DFT results

Compound	Space group	Case	Method	E_vac − E_VBM [eV]
ordered Ga0.4Al0.6P0.2As0.8(010) surface	Imm2	t_film = 8.0 Å	mBEEF	5.74